At the r2SCAN level, tetragonal GaRu3Hf2 (space group P4/mmm) shows an unscreened free-electron (Drude) plasma energy of 4.81 eV, an unscreened plasma energy (minimum over polarisation directions) of 4.65 eV, a lowest volume plasmon energy Ep of 16.30 eV, an αs (opaque sample) of 50 %, a VLT (10 nm film) of 22 % and a spectral extent of optical hyperbolicity of 0.00 eV.
According to r2SCAN, tetragonal Rh2ThSi2 (space group I4/mmm) has an unscreened free-electron (Drude) plasma energy of 4.12 eV, an unscreened plasma energy (minimum over polarisation directions) of 3.53 eV, a lowest volume plasmon energy Ep of 16.58 eV, an αs (opaque sample) of 46 %, a VLT (10 nm film) of 30 % and a spectral extent of optical hyperbolicity of 0.00 eV.
According to r2SCAN, tetragonal GaCu3Pt4 (space group P4/mmm) has an unscreened free-electron (Drude) plasma energy of 5.30 eV, a lowest volume plasmon energy Ep of 18.66 eV, a plasmonic quality factor −ε1/ε2 at 633 nm of 0.42, an αs (opaque sample) of 38 %, a VLT (10 nm film) of 25 % and a spectral extent of optical hyperbolicity of 0.00 eV.
At the r2SCAN level, Au7In2SnSb2 (space group C2/m) shows an unscreened free-electron (Drude) plasma energy of 5.39 eV, an unscreened plasma energy (minimum over polarisation directions) of 2.86 eV, a lowest volume plasmon energy Ep of 10.97 eV, a plasmonic quality factor −ε1/ε2 at 633 nm of 0.79, an αs (opaque sample) of 27 % and a VLT (10 nm film) of 21 %.
According to r2SCAN, YZr2Cu4Si4 (space group Immm) has an unscreened free-electron (Drude) plasma energy of 3.10 eV, an unscreened plasma energy (minimum over polarisation directions) of 2.50 eV, a lowest volume plasmon energy Ep of 16.82 eV, an αs (opaque sample) of 48 %, a VLT (10 nm film) of 21 % and a spectral extent of optical hyperbolicity of 0.00 eV.
At the r2SCAN level, monoclinic Rh6NiMo2 (space group C2/m) shows an unscreened free-electron (Drude) plasma energy of 3.74 eV, an unscreened plasma energy (minimum over polarisation directions) of 3.58 eV, a lowest volume plasmon energy Ep of 9.67 eV, a plasmonic quality factor −ε1/ε2 at 633 nm of 0.26, an αs (opaque sample) of 26 % and a VLT (10 nm film) of 7 %.
At the r2SCAN level, hexagonal ZnHf5Sb3 (space group P6_3/mcm) shows an unscreened free-electron (Drude) plasma energy of 2.79 eV, an unscreened plasma energy (minimum over polarisation directions) of 2.65 eV, a lowest volume plasmon energy Ep of 18.48 eV, an αs (opaque sample) of 44 %, a VLT (10 nm film) of 24 % and a spectral extent of optical hyperbolicity of 0.00 eV.
According to r2SCAN, TiTaB3 (space group Cmcm) has an unscreened free-electron (Drude) plasma energy of 4.06 eV, an unscreened plasma energy (minimum over polarisation directions) of 3.79 eV, a lowest volume plasmon energy Ep of 23.77 eV, an αs (opaque sample) of 43 %, a VLT (10 nm film) of 23 % and a spectral extent of optical hyperbolicity of 0.00 eV.